Calculated properties

1. trigonal ordered Sn<sub>0.5</sub>Si<sub>0.5</sub>C (P3m1): r²SCAN static permittivity 11.4
2. monoclinic ordered Ge<sub>0.1</sub>Si<sub>0.9</sub> (Cm), at p = 1.5 GPa: SevenNet-l3i5 (machine-learned potential) volume 20.4 Å³ per atom
3. orthorhombic Al<sub>4</sub>P<sub>2</sub>AsSb (Pmm2), biaxial ε<sub>∥</sub> = -3%, (010) plane: PBE+D3(BJ) energy relative to the unstrained cell 19.30 meV/atom, mean in-plane stress, positive in tension -4.568 GPa
4. trigonal ordered In<sub>0.5</sub>Ga<sub>0.5</sub>Sb (P3m1), biaxial ε<sub>∥</sub> = +2%, (0001) plane: SevenNet-0 (machine-learned potential) volume 34.0 Å³ per atom
5. Pt5InAs (P4/mmm), +1% biaxial strain in the (100) plane: MACE-MPA-0 (machine-learned potential) volume 16.8 Å³ per atom
6. LiBiO3 (R-3), on the lattice of LiNbO3: LDA lowest optical phonon at the zone centre (negative if imaginary) 98.20 cm⁻¹
7. monoclinic ordered InAs<sub>0.8</sub>Sb<sub>0.2</sub> (Cm): PBE+D3 energy of formation -0.22 eV per atom
8. monoclinic ordered Sc<sub>0.5</sub>Al<sub>0.5</sub>N (Cm): r²SCAN calculated band gap 3.45 eV
9. rhombohedral Zr<sub>4</sub>WSi<sub>5</sub> (R-3m): PBEsol volume 18.3 Å³ per atom
10. rhombohedral YMo<sub>6</sub>S<sub>8</sub> (R-3): PW91 (remark: doubtful: it includes the strain energy of another functional's geometry) energy of formation -0.94 eV per atom
11. Ta2MoVC4 (C2/m), +2% biaxial strain in the (001) plane: PW91 density of states within about 0.2 eV of the Fermi level 0.424 states/eV per atom
12. antiperovskite La<sub>3</sub>InN, biaxial ε<sub>∥</sub> = -2%, (001) plane: MACE-MPA-0 (machine-learned potential) (remark: without LO-TO splitting) top optical phonon 206 cm⁻¹
13. orthorhombic TaNbO<sub>5</sub> (Pmc2<sub>1</sub>), [100] axis strained by -4.5%, remaining dimensions unchanged: PBEsol mean distance to the nearest neighbour 1.912 Å, shortest distance from O to its first shell of neighbours 1.882 Å, longest distance from O to its first shell of neighbours 2.090 Å
14. CdBiO<sub>2</sub>Cl, free-standing 2D crystal: PBEsol ionization potential 6.84 eV
15. orthorhombic W<sub>3</sub>MoGeSi<sub>7</sub> (Pmm2), strained +1.5% in shear between [001] and [010]: r²SCAN calculated band gap 0.00 eV
16. cubic MgSc<sub>2</sub>N<sub>2</sub>F<sub>2</sub> (F-43m): PW91 calculated band gap 2.20 eV